Compound, Space group, Case, Method, Remark, Result
dissociation of an isolated SnF₂Br molecule into SnF₂ and Br⁻ upon capture of a free electron, -, -, ωB97M-V//ωB97X-D3(BJ), not checked against measurements, thermochemical threshold energy at 0 K -2.23 eV
monoclinic HfO₂, No. 14, "substitutional phosphorus impurity at the oxygen site, charge 0, spin 1/2, on the O site with 3 Hf at a mean 2.08 Å, about C1 symmetry, nucleus: P with 4 Hf at 2.42 to 2.78 Å and 3 O at 2.59 to 2.76 Å, part of the defect and with the most spin", PBEsol on HSE06 geometries, this charge is never the stable one, net spin on the atom (in its Voronoi cell) 0.564 electrons
amorphous Al₂O₃ surface with an OH density of 7.2 nm⁻², -, "reaction [C4H7O2]* + MoCl5 → Cl* + [C4H7O2]MoCl4* at a full inhibitor layer of butanoic acid (bound by nPrCOOH + OH* → C4H7O2* + H2O; 4.5 per nm²), 1.11 nm² slab cell, gas phase at 10 Pa", transition-state theory on optB88-vdW//r²SCAN+rVV10, "not checked against measurements; from a constrained structure, not a true saddle; one patch of a glass that a learned potential made; the constraint may raise the top; the slab has a lower form; with estimated vibrations", "Arrhenius activation energy of the reaction from the adsorbed state (400 °C) 0.81 eV; log10 of the rate constant of the reaction from the adsorbed state in s⁻¹ (400 °C) 4.3; log10 of the forward rate per site in s⁻¹, ignoring the reverse reaction (400 °C) -3.6"
(0001)-oriented β-Si₃N₄ with 6.0 NH₂ and 6.0 NH surface species per nm², -, "band of the rock of CH3 bonded to Si (the 3rd highest in wavenumber of 4 such; one mode per cell) at the reacting site after the step N-H* + SiMe3(NMe2) → N-SiMe2(NMe2)* + CH4, cell covering 1.5 square nanometres", r²SCAN+rVV10, such values missed their lab check in r2SCAN+rVV10; the product may have lower forms, harmonic wavenumber 749 cm-1; harmonic wavenumber with D in place of H 575 cm-1
the gas-phase reaction CHCCHCCCHCHO → CHCCHCCCHCO + H, -, -, ωB97M(2)//PBE0-D3(BJ), not checked against measurements, reaction enthalpy at 298 K 303.4 kJ/mol
MeOH adsorbed on α-cristobalite SiO2(101) with 4.9 single silanols per nm², -, "adsorbed without dissociation, 0.61/nm²", r²SCAN+rVV10, -, net Bader charge on the adsorbate 0.03 e; vacuum level shift on adsorption -0.36 eV
amorphous 2:2:1 indium-gallium-zinc oxide, -, "O atom (bonded to 2 Ga and 1 Zn; 3.62 Å from the defect) at interstitial H (charge +1; as a hydroxyl; nearest metals Ga at 2.3 Å, Zn at 2.5 Å, Zn at 2.9 Å, In at 3.0 Å and In at 3.1 Å)", r2SCAN meta-GGA, "not checked against measurements; a learned potential made the glass; without the cell's charged background, about 0.2 eV higher per unit of positive charge; with the core hole its sign may differ", initial-state O 1s binding-energy shift (relative to its element's mean in the defect-free film) 0.13 eV; initial-state O 1s binding-energy shift (relative to the same atom without the defect) 0.16 eV
gas-phase DEA reaction CFBr₂ + e⁻ → CBr₂⁻ + F, -, -, PBE0-D3(BJ)//ωB97X-D3(BJ), not checked against measurements, thermochemical threshold energy at 0 K 2.35 eV